Computed values

Within PBE, the (001) surface of Ge₂Si [Cmcm] (9.9 Å film, hydrogen-capped) is found to have an electron affinity (EA) of 3.93 eV. The (112̄0) surface of AgAu [P6̄m2] (5.9 Å film) was studied in PBE, where its average nearest-neighbor distance ⟨d_NN⟩ equals 2.803 angstrom, its film thickness t from the outermost nuclear positions equals 4.218 angstrom and its smallest interatomic separation equals 2.764 angstrom. Within r2SCAN+D3(BJ), P_S (next to 3 W) in WTaS₂Se₂ [P3m1] (1 in 8) is found to have a lattice parameter along the a axis of 3.327 angstrom, a c of 12.53 angstrom, a mean distance between the dopant and its 3 nearest neighbours of 2.409 angstrom and a ΔV/V (per-atom volumes) of 0.173 %. Within r2SCAN+D3(BJ), Bi_Si in HfSiN₂O [P2₁] (1 in 6) is found to have a total magnetic moment per cell of 1 μB and a maximum site-projected spin moment of 0.271 μB. Within revPBE, the (001) surface of VTiSi₄ [P2/c] (8.1 Å film) (remark: doubtful: it includes the strain energy of another functional's geometry) is found to have a surface energy σ of 2.26 J/m². The (112̄0) surface of ZnCdSSe [P3m1] (6.1 Å film) was studied in PBE, where its electron affinity (EA) equals 3.94 eV. Ti2N2ClBr [Pmm2] was studied in LDA, where its orientationally averaged effective hole mass (harmonic average) equals 0.253 m0. A sheet of Bi2S3 [R-3m] (1 layer) was studied in HSE03, where its electron affinity (EA) equals 5.18 eV. Within PBEsol, GaAl2Sb3 [P3m1] is found to have a lattice parameter along the a axis of 4.350 angstrom and a c of 10.65 angstrom. The (010) surface of Zn₃Hg₂SeTe₄ [Imm2] (6.5 Å film) was studied in LDA, where its average nearest-neighbor distance ⟨d_NN⟩ equals 2.585 angstrom, its film thickness t from the outermost nuclear positions equals 4.948 angstrom and its smallest interatomic separation equals 2.436 angstrom. Within PBE, the (111) surface of L12 Fe3Pd [Pm-3m] (6.5 Å film) is found to have an average nearest-neighbor distance ⟨d_NN⟩ of 2.599 angstrom, a film thickness t from the outermost nuclear positions of 4.387 angstrom and a smallest interatomic separation of 2.583 angstrom. Within PBEsol, C_N in a sheet of BN (1 in 16) is found to have a valence band maximum below the vacuum level of 5.56 eV. Within LDA, the (112̄0) surface of rhombohedral NbNaO₃ [R3c] (5.4 Å film) is found to have an electron affinity (EA) of 2.56 eV. Within r2SCAN+rVV10, the (010) surface of ZnHg₂Te₃ [Imm2] (20.6 Å film) is found to have an electron affinity (EA) of 4.53 eV. Within PBE+D3(BJ), rhombohedral InSe is found to have a lattice parameter along the a axis of 4.038 angstrom and a c of 24.89 angstrom. In experiments on it, a = 4.005, c = 24.96 Å (rhombohedral, X-ray diffraction). MoTiN [Imma] was studied in PBEsol (remark: without LO-TO splitting), where its highest optical phonon frequency at Γ equals 639 cm⁻¹. MoVN₂ [P6̄m2] was studied in PBE, where its density of states N(E) averaged over approximately E_F ± 0.2 eV equals 0.528 states/eV per atom. The (010) surface of cotunnite-type CaH₂ [Pnma] (8.8 Å film) was studied in SCAN, where its electron affinity (EA) equals 0.95 eV. SbTe [P3̄m1] was studied in PBEsol, where its mean atomic volume equals 31.1 Å³/atom. Neutral V_Sn in SnCdRh₂ [Fm3̄m] (32-atom cell) was studied in WC (remark: doubtful), where its density of states N(E) averaged over approximately E_F ± 0.4 eV equals 0.356 states/eV per atom. SrPd2PAs [P4mm] was studied in PW91, where its density of states N(E) averaged over approximately E_F ± 0.4 eV equals 0.394 states/eV per atom. A neutral N vacancy in willemite-II Si3N4 [I-43d] (28-atom cell, Si-rich) was studied in PBE (remark: doubtful: it includes the strain energy of another functional's geometry), where its defect formation energy equals 3.46 eV. In_Zn in ZnGeO₃ ilmenite (1 in 8) was studied in PET-OMat-S+D3(BJ) (machine-learned potential), where its ΔE_sub equals 0.50 eV. Within PBE+D3(BJ), neutral Ge_Si (site 1 of 2) in Si₃GeO₈ [C2] (24-atom cell) is found to have a computed width of the largest electronic gap close to E_F of 4.231 eV and a computed HOMO-LUMO energy gap ΔE_HL of 4.231 eV. The (110) surface of diamond cubic Si (17.4 Å film, hydrogen-capped) was studied in HSE06, where its valence band maximum below the vacuum level equals 5.05 eV. Within PBE, the (111) surface of L12 Ni₃Fe (6.0 Å film) is found to have a density of states N(E) averaged over approximately E_F ± 0.2 eV of 0.897 states/eV per atom and a maximum site-projected spin moment of 2.941 μB. Within PBEsol, the (100) surface of RbNaLi2O2 [Pmn21] (5.2 Å film) is found to have an electron affinity (EA) of 1.30 eV. Zr_Sr in Al₄Sr [I4/mmm] (1 in 5) was studied in PBE, where its ΔE_sub equals 1.87 eV. Bi₃Pt₂P [P2₁] was studied in PET-OMat-S (machine-learned potential), where its enthalpy of formation equals -0.21 eV per atom. Within vdW-DF-cx, Pt₃Ni₂Y [Cmmm] is found to have a net magnetic moment μ of 0.00 μ_B/atom. MoNb₂WO₁₀ [P4̄m2] was studied in CHGNet 0.3.0 (machine-learned potential), where its mean atomic volume equals 15.0 Å³/atom. ZrHfCl₈ [P2] was studied in PBE+D3(BJ), where its mean atomic volume equals 27.4 Å³/atom.